Calculated properties

crystal & space group & system & functional & remark & result \\
\hline
monoclinic GaAl7N8 & Cm & point defect C_{i}, chemically ordered alloy & r2SCAN with HSE06 band edges & a lower state may be missing; the host's gap may be too narrow & (2+/+) charge transition level above the VBM 1.89 eV; (2+/+) charge transition level below the CBM 3.34 eV; (+/0) charge transition level above the VBM 2.97 eV; (+/0) charge transition level below the CBM 2.26 eV; (0/-) charge transition level above the VBM 3.55 eV; (0/-) charge transition level below the CBM 1.68 eV \\
encounter complex in the gas-phase protolytic reaction of TaCl5 with HCOOH yielding Ta(HCOO)Cl4 and HCl & - & S = 0 & ωB97X-D3(BJ) & - & entropy relative to the separated reactants at 298 K and 1 bar -157.4 J/(mol K); Hirshfeld partial charge summed over the first reactant's atoms -0.20 e \\
m-hafnium oxide & - & point defect Mn_{Hf}, ground-state configuration in each charge state & HSE06 & not checked against measurements & relaxation volume of the defect with charge 0 -5.6 Å³ \\
the product complex of the gas-phase protolysis RuCp2 + N2H4 → Ru(NH2NH)Cp + CpH & - & singlet & ωB97X-D3(BJ) & - & entropy relative to the separated reactants at 298 K and 1 bar -156.2 J/(mol K); Hirshfeld partial charge summed over the first reactant's atoms -0.01 e \\
alpha-quartz SiO2 & P3221 & vacancy of O next to a vacancy of Si, net spin 1 μB at charge -1 and 0 μB at charge -2 & HSE06 & it has rearranged away from the named sites; such values missed their lab check & emission FWHM at 0 K for electron capture in charge state -1 0.67 eV \\
bare Ru(0001) & - & reaction Ru(tmm)(CO)3 → Ru(tmm)(CO)2* + CO* (Ru(tmm)(CO)3 = tricarbonyl(trimethylenemethane)ruthenium) at a full inhibitor layer of trichloro(propyl)silane (bound by Si(nPr)Cl3 → SiC3H7Cl* + 2 Cl*; 1.3 per nm²), 1.57 nm² cell, gas at 10 Pa & transition-state theory on optB88-vdW//r2SCAN+rVV10 & not checked against measurements; a higher saddle may lie on the way; the inhibitors move aside, over an unknown barrier; with estimated vibrations & log10(net TOF / s⁻¹) at 150 °C, without competing reactions 4.2; log10(net TOF / s⁻¹) at 250 °C, without competing reactions 4.2; log10(net TOF / s⁻¹) at 350 °C, without competing reactions 4.1 \\
cubic germanium (Ge) & Fd-3m & Bi solute atom at an Ge lattice site, coherent TB on (111),, q = 0, impurity together with the carrier it contributes, as at high dopant concentration & PBEsol on rescaled r2SCAN geometries (VASP) & not checked against measurements & E_seg at the site nearest the fault plane, negative for binding -0.072 eV \\
interstitial O in non-crystalline InGaZnO4 & - & at a site where it rests at charge 0 as a peroxide ion, with O bonded to In at 2.24 Å, In at 2.25 Å, In at 2.30 Å, and O bonded to Ga at 2.09 Å, Ga at 2.32 Å, Fermi level at the conduction band minimum, against ½O2 & r2SCAN & a learned potential made the glass; not checked against measurements, and a related check on crystals missed; one site in one model & E^f (q = 0) 0.86 eV; E^f (q = -2) -0.75 eV \\
3C-SiC & F-43m & Nb on Si's site, charge +1, no free-carrier scattering, 1e20 defects/cm³ & r2SCAN + T-matrix and Boltzmann transport & this method missed its lab check on dopants that give free carriers; the defect's scattering is probably a little low & mean defect scattering rate of 2 THz phonons 0.68 ns⁻¹; mean defect scattering rate of 3 THz phonons 5.4 ns⁻¹; mean defect scattering rate of 4 THz phonons 43 ns⁻¹; mean defect scattering rate of 6 THz phonons 290 ns⁻¹; mean defect scattering rate of 8 THz phonons 100 ns⁻¹; mean defect scattering rate of 12 THz phonons 67 ns⁻¹ \\
Si(110), with one F on each top Si atom & - & etch step (*Si)(*SiF)2SiF + MeOH(g) → (*Si)(*SiF)2Si(OCH3) + HF(g) (MeOH replacing F), 1.25 nm² cell & HSE06-D3(BJ)//r2SCAN+rVV10 with a ωB97M-V cluster correction & r2SCAN+rVV10 missed its lab check on barriers & ΔE‡ relative to the adsorbed reactants 1.23 eV; ΔE‡ measured from the separated reactants 0.73 eV; reverse barrier from the adsorbed products 0.51 eV; effective activation energy Ea,eff (largest rise from any state to any subsequent state, desorption included) 1.23 eV \\
clean (0001) surface of ruthenium in comparison with amorphous Al2O3 bearing 7.2 OH per square nanometer & - & initial uptake of isopropoxodimethylaluminium after the inhibitor (dimethylamino)trimethylsilane (100 Pa; a full layer wherever it stays), precursor partial pressure 10 Pa & transition-state theory on optB88-vdW//r2SCAN+rVV10 (no better than guessing on published processes) & r2SCAN+rVV10 missed its lab check on sticking probabilities; first steps on ideal surfaces, not a film's selectivity; one patch of a glass that a learned potential made; the slab has a lower form; this approach missed its lab check on selectivity; uptake on Ru(0001) is rough & log10 uptake rate on Ru(0001) minus log10 uptake rate on Al2O3 at 150 °C -0.4 \\
Rb + In system (two neutral atoms in free space) & - & lowest state found, impact parameter b = 0, vs. Ecm & scalar-relativistic Hartree-Fock & not checked against measurements & closest-approach distance at 1000 eV 0.684 angstrom; closest-approach distance at 3000 eV 0.4802 angstrom \\
bare W(110) & - & reaction C4H9* + H2O → C4H10 + OH* at a full inhibitor layer of butanethiol (bound by BuSH → C4H9* + S* + ½ H2; 2.7 per nm²), 1.48 nm² cell, gas at 10 Pa & transition-state theory on rev-vdW-DF2//r2SCAN+rVV10 & r2SCAN+rVV10 missed its lab check on layers' densities and losses & log10 of the backward rate constant (s⁻¹) at 250 °C -1.3; Ea,des of the gaseous product at 250 °C (Arrhenius) 0.36 eV; log10[k_des(product) (s⁻¹)] at 250 °C 12.6; log10 of the reaction probability per surface collision at 250 °C -8.0 \\
θ-TaN(0001), with a full layer of NH in the places of the next N & - & HfCl4 adsorbed, 0.89 nm² cell & transition-state theory on rev-vdW-DF2//r2SCAN+rVV10 & not checked against measurements; its electronic state is in doubt & Arrhenius activation energy for molecular desorption (250 °C) 1.06 eV; 150 °C rate constant for desorption as the intact molecule, as log10(k/s⁻¹) 4.9; 250 °C rate constant for desorption as the intact molecule, as log10(k/s⁻¹) 7.4; 350 °C rate constant for desorption as the intact molecule, as log10(k/s⁻¹) 9.0; 450 °C rate constant for desorption as the intact molecule, as log10(k/s⁻¹) 10.1 \\
gas-phase dissociative ionization e⁻ + ZnH(OiPr) → ZnH⁺ + OiPr + 2 e⁻ & - & - & ωB97M-V//ωB97X-D3(BJ) & not checked against measurements & thermodynamic threshold energy at 0 K 11.58 eV \\
bare NiSi(010), in the setting Pnma, whose b is the shortest axis & - & C atom (in C2H5S; bonded to 2 H, C and S) of reacted EtSH (split into C2H5S (on Si) and H (on Si)), coverage 0.89 per nm² & PBEsol ΔSCF on r2SCAN+rVV10 geometries & its lab check passed, but had no case like this; the thin slab distorts; the surface is metastable, as it has a lower form; other products may be lower & binding energy Eb of the carbon 1s level with respect to the Fermi energy after calibration to one experimental line 284.97 eV \\
asymmetric 46.8° grain boundary (1 -12 8)/(14 -3 2) (Σ19) in CsCl-type NiAl & - & - & PBEsol + Landauer transport & the same calculation in r2SCAN missed its lab check on pure metals' clean boundaries; a form of nearly equal energy has another resistance & AR 0.743 fΩ m²; ⟨R⟩ for electrons impinging from the (1 -12 8) grain 44.0 %; ⟨R⟩ for electrons impinging from the (14 -3 2) grain 42.0 %; ballistic Landauer conductance per unit area 0.5783 ×10¹⁵ S/m² \\
polar orthorhombic (Pca21) HfO2 with Pb on 6.25% of the cation sites and compensating vacancies on 3.12% of the O sites & - & unstressed, one Hf30Pb2O62 SQS, uniform polarization inversion, SA-type oxygen displacement across the cation planes, Pbcm structure on the path & r2SCAN+rVV10 & not checked against measurements & ferroelectric switching barrier 144.0 meV per formula unit; ΔE between final and initial polarization states, E_final − E_initial, with dopants kept on their original sites 0.1 meV per formula unit; spontaneous polarisation along c, taken as half the switched charge 64.5 μC/cm² \\
third transition state in the aqueous cleavage of the Ge-O bond of GeCl3-OGeH3 (a cluster model of GeO2) by F⁻ & - & 3 further explicit waters, etchant at 1 mol/L, associative path; at this point: 3 H transfers & B3LYP-D4/C-PCM & - & interatomic distance r(Ge-O) for the bond to the departing group 1.867 angstrom; magnitude of the imaginary frequency ν‡ 672 cm^-1 \\
precursor complex for the gas-phase IrH(CO)4 + SiH2 → Ir(SiH3)(CO)4 insertion & - & S = 0 & ωB97X-D3(BJ) & - & length of the Ir–H bond that is cleaved in the reaction 1.62 angstrom; Ir-H Mayer bond order (bond broken by the reaction) 0.76; distance between the Ir and Si atoms that become bonded in the reaction 2.78 angstrom; iridium-silicon bond order from Mayer analysis for the bond that the reaction forms 0.31; distance between the Si and H atoms that become bonded in the reaction 3.20 angstrom; silicon-hydrogen bond order from Mayer analysis for the bond that the reaction forms 0.00 \\
zinc-blende CdTe & F-43m & As on Te's site next to interstitial H, charge 0, C3v symmetry, local vibrational mode: the highest of 3, mainly a stretch of As-H & PBEsol at r2SCAN's lattice & - & harmonic frequency calculated in the 64-atom host supercell with one k-point 1949 cm^-1 \\
N_O in amorphous In-Ga-Zn-O (In:Ga:Zn = 2:1:3) & - & O site with bond lengths of 1.98, 2.02 Å (O–Zn) and 2.07, 2.23 Å (O–In) before defect formation, εF at the CBM, μ = ½E(N2) and ½E(O2) & HSE06 (relaxed in HSE06) & a learned potential made the glass; not checked against measurements, and a related check on crystals missed; one site in one model & E^f (q = +1) 5.99 eV; E^f (q = 0) 4.99 eV; E^f (q = -1) 4.02 eV \\
cubic rhodium silicide (RhSi) & P2_13 & freestanding 0.86-nm-diameter nanowire oriented along the [110] direction, wire stoichiometry Rh15Si15, 30 atoms in the 1D unit cell & RPBE on rescaled r2SCAN geometries & functionals differ widely on its moments & maximum magnetic moment per atomic site 0.00 Bohr magnetons \\
pristine Mo(110) & - & reaction Ru(tmm)(CO)3 → C7H5O3Ru* + H* (by C-H scission; Ru(tmm)(CO)3 = tricarbonyl(trimethylenemethane)ruthenium) at a full inhibitor layer of pyridine (bound by pyridine → C5H4N* + ½ H2; 4.6 per nm²), less one molecule per cell,, simulation cell cross-section 1.54 nm² & r2SCAN+rVV10 & not checked against measurements; the inhibitors move aside, over an unknown barrier & transition-state energy referenced to the reactants at infinite separation 0.69 eV; transition-state energy relative to the adsorbed state 1.28 eV; transition-state energy difference between the inhibited and uninhibited surfaces (inhibited − uninhibited, each at its best site) 5.88 eV; ΔEr for forming the adsorbed products from the non-interacting reactants -0.58 eV \\
an isolated pair of neutral Al and La atoms & - & lowest electronic state found, classical scattering by the repulsive part of the potential, by centre-of-mass energy & scalar-relativistic ωB97M-V & not checked against measurements & momentum-transfer cross section at 100 eV 4.51 Å²; momentum-transfer cross section at 300 eV 2.50 Å²; momentum-transfer cross section at 1000 eV 1.23 Å²; momentum-transfer cross section at 3000 eV 0.582 Å² \\
tetragonal dihafnium silicide (Hf2Si) & I4/mcm & point defect Si_{i} & RPBE & the same calculation in r2SCAN missed its lab check on diffusion in compounds & Em along c 0.39 eV; activation energy for diffusion along c (formation + migration), stoichiometric crystal at 300 °C 4.76 eV \\
gaseous V(OH)4⁺ & - & singlet, cation of: tetrahydroxovanadium & ωB97X-D3(BJ) & - & zero point energy (ZPE) 1.454 eV \\
interstitial F at the Si-terminated CoSi2(111) ∥ Ta-terminated WC-prototype TaN(0001) coincidence interface & - & solute coverage 1 atom per 0.86 nm², 7:12 coincidence cell, 10.9° rotation, TaN strained -2.2% and -2.2% & r2SCAN & this method missed its lab check; an idealized interface, with no sites tried inside the TaN; the conductor would break within itself first & Rice-Wang embrittlement energy per solute atom, signed negative for embrittlers and positive for cohesion enhancers, solute ending up on the TaN fracture surface -3.36 eV; change in ideal work of separation per unit area on solute segregation, solute remaining on the TaN surface -0.63 J/m^2 \\
gas-phase ligand-exchange intermediate (reactants WF6 + Al(CH3)2Cl, products WClF5 + Al(CH3)2F) & - & singlet state, after bond formation but before bond cleavage & ωB97X-D3(BJ) & - & distance between the Al and F atoms that become bonded in the reaction 1.83 angstrom; aluminum-fluorine bond order from Mayer analysis for the bond that the reaction forms 0.54 \\
gas-phase reaction TaF2Cl3 → TaFCl3 + F & - & - & PBE0-D3(BJ) & - & reactant Ta-F distance to the leaving group 1.872 angstrom; total Wiberg-Mayer bond order to the leaving ligand 0.82; compliance-based force constant of the bond that breaks 439 N/m; total Bader charge of the departing ligand in the reactant complex -0.67 e; bond snapping energy (electronic, unrelaxed fragments) 620 kJ/mol \\
gaseous Zr2(acac)2(OiPr)6 in the saturated vapor over solid Zr2(acac)2(OiPr)6 & - & molecular solid, space group: P-1, formula units per primitive cell: 1 & PBE0-D4//rev-vdW-DF2 & the same calculation in rev-vdW-DF2 missed its lab check on differences between like compounds; melting and decomposition are ignored; this method overstates metal-organics' vapor pressures, on average over tenfold; the volume may be wrong, to judge by measurements & mol. frac. at temp. where VP is 1 Torr 1 \\
amorphous ternary oxide containing indium and zinc in a mole ratio of 1 to 1 & - & O atom (bonded to 1 In and 3 Zn; 2.93 Å from the defect) at an O vacancy holding one H (charge -1; as H on metal; the missing O was bonded to 1 In and 3 Zn; nearest metals Zn at 1.8 Å, Zn at 2.1 Å, In at 2.2 Å, Zn at 2.4 Å and Zn at 3.3 Å) & r2SCAN & such values missed their lab check; a learned potential made the glass; it may ionize in a larger cell; metals trap two of the electrons, and in HSE06 such forms are almost never as stable as charge +1 & ¹⁷O C_Q 1.25 MHz; quadrupolar asymmetry 0.65 \\